DFT results

We ran HSE on Pd incorporated on the Ga sublattice (Pd_Ga) in cubic GaAs (spin magnetic moments of 3 and 2 μB in charge states 0 and -1, respectively) (remark: the spin is unsure) and found that its mass-weighted displacement ΔQ between the charge states (0/-1) is 3.14 amu^½ Å and its largest displacement of an atom between the charge states (0/-1) is 0.13 Å.
When Sn on Y's site in cubic Y2O3 (Ia-3) (on the Y site with 6 O neighbours at a mean 2.28 Å, net spin 1 μB at charge 0 and 0 μB at charge -1) is calculated with HSE (remark: one charge is never the lowest (negative U)), the mass-weighted displacement ΔQ between the charge states (0/-1) is 2.88 amu^½ Å and the largest displacement of an atom between the charge states (0/-1) is 0.32 Å.
When a defect pair of Mg incorporated on the Al sublattice and an Al vacancy (Mg_Al–V_Al) in wurtzite AlN (P63mc, no. 186) (net spin moment: 1 μB for charge +1, 2 μB for charge 0, metastable defect configuration for charge 0) is calculated with HISS (remark: one charge is never the lowest (negative U); the same atoms are lower as another defect; the spin is unsure; may be a broken-symmetry spin state), the mass-weighted displacement ΔQ between the charge states (+1/0) is 1.48 amu^½ Å and the largest displacement of an atom between the charge states (+1/0) is 0.20 Å.
When N vacancy close to the Si(001)/Si3N4 interface (within a-Si3N4, 2.3 Å beyond interface 2, first shell of 3 Si) is calculated with HSE (remark: one site in one model; includes a wider rearrangement of the stack; the carrier is trapped on other atoms nearby; its rebonding leaves an atom further out short of a bond; this method missed its lab check), the mass-weighted displacement ΔQ between the charge states (0/-1) is 1.7 amu^½ Å.
We ran HSE on an O vacancy near the interface of HfO2/SiO2 on Si(001) (model 2) (a-HfO2, 4.6 Å from interface 3 = 2nd SiO2/HfO2 interface, 3×Hf coordination) (remark: one site in one model; one charge is only metastable; the glass itself may hold the carrier; not converged with the cell's size; this method missed its lab check; includes rebonding) and found that its mass-weighted displacement ΔQ between the charge states (+1/0) is 18.0 amu^½ Å.
We ran r²SCAN on interstitial O (O_i) in m-ZrO2 (spin magnetic moments of 1 and 0 μB in charge states +1 and 0, respectively) (remark: one charge is never the lowest (negative U)) and found that its mass-weighted displacement ΔQ between the charge states (+1/0) is 5.64 amu^½ Å and its largest displacement of an atom between the charge states (+1/0) is 0.85 Å.
We ran HSE on an O vacancy near the interface of Al2O3/SiO2 on Si(001) (0.9 Å into the amorphous SiO2 from interface 4, the lower (001) face of Si against SiO2, at a site bonded to 2 Si) (remark: one site in one model; one charge is only metastable; includes a wider rearrangement of the stack; this method missed its lab check; includes rebonding) and found that its mass-weighted displacement ΔQ between the charge states (+2/0) is 21.9 amu^½ Å.
We ran HSE on a defect pair of a Bi substitutional and the Cl interstitial (Bi_Si–Cl_i) in Si-I (spin magnetic moments of 1 and 0 μB in charge states +1 and 0, respectively) (remark: it has rearranged away from the named sites; one charge is never the lowest (negative U); the pair isn't bound at some charges) and found that its mass-weighted displacement ΔQ between the charge states (+1/0) is 3.91 amu^½ Å and its largest displacement of an atom between the charge states (+1/0) is 0.42 Å.
When Tc incorporated on the Ge sublattice (Tc_Ge) in argutite (GeO2) (spin magnetic moments of 1 and 2 μB in charge states +2 and +1, respectively) is calculated with r²SCAN, the mass-weighted displacement ΔQ between the charge states (+2/+1) is 0.80 amu^½ Å and the largest displacement of an atom between the charge states (+2/+1) is 0.04 Å.
When La on Ca's site in CaF2 (Fm-3m) (net spin 1 μB at charge 0 and 0 μB at charge -1, in a metastable form at charge -1) is calculated with DD-r²SCAN, the mass-weighted displacement ΔQ between the charge states (0/-1) is 2.36 amu^½ Å and the largest displacement of an atom between the charge states (0/-1) is 0.12 Å.
We ran HSE on nitrogen on the oxygen site near the interface of a-Al2O3 on a-InGaZnO4 (within a-Al2O3, 2.6 Å beyond interface 2, first shell of 2 Al) (remark: one site in one model; includes a wider rearrangement of the stack; not converged with the cell's size; an unsure charge correction; its depth differs with its charge; this method missed its lab check; includes rebonding) and found that its mass-weighted displacement ΔQ between the charge states (+5/+4) is 8.2 amu^½ Å.
When a defect pair of the H interstitial and the H interstitial (H_i–H_i) in β-Si3N4 (P63/m, no. 176) (net spin moment: 1 μB for charge -1, 0 μB for charge -2, metastable defect configuration for charge -1) is calculated with r²SCAN (remark: one charge is never the lowest (negative U); the pair isn't bound at some charges), the mass-weighted displacement ΔQ between the charge states (-1/-2) is 1.24 amu^½ Å and the largest displacement of an atom between the charge states (-1/-2) is 0.26 Å.
We ran HSE on Tc on Si's site in alpha-quartz SiO2 (P3221) (net spin 2 μB at charge +1 and 1 μB at charge 0) (remark: the spin is unsure) and found that its mass-weighted displacement ΔQ between the charge states (+1/0) is 2.78 amu^½ Å and its largest displacement of an atom between the charge states (+1/0) is 0.32 Å.
When Si on Ge's site next to a vacancy of Ge in diamond-cubic Ge (Fd-3m) (net spin 1 μB at charge -1 and 2 μB at charge -2) is calculated with HSE (remark: the spin is unsure; the pair isn't bound at some charges), the mass-weighted displacement ΔQ between the charge states (-1/-2) is 3.15 amu^½ Å and the largest displacement of an atom between the charge states (-1/-2) is 0.17 Å.
We ran HISS on a defect pair of Cl incorporated on the C sublattice and the F interstitial (Cl_C–F_i) in 4H-SiC (C(h) site, total magnetization 0 μ_B (q = 0) and 1 μ_B (q = -1), metastable structure at q = 0) and found that its mass-weighted displacement ΔQ between the charge states (0/-1) is 1.70 amu^½ Å and its largest displacement of an atom between the charge states (0/-1) is 0.27 Å.
We ran HSE on N incorporated on the O sublattice (N_O) in ordered Hf0.5Zr0.5O2 (Pc, no. 7) (at an O site coordinated by 2 Hf and 2 Zr (mean distance 2.19 Å), magnetic moment 1 μB in charge state +4 and 0 μB in charge state +3) (remark: it has rearranged away from the named sites; one charge is never the lowest (negative U)) and found that its mass-weighted displacement ΔQ between the charge states (+4/+3) is 3.08 amu^½ Å and its largest displacement of an atom between the charge states (+4/+3) is 0.17 Å.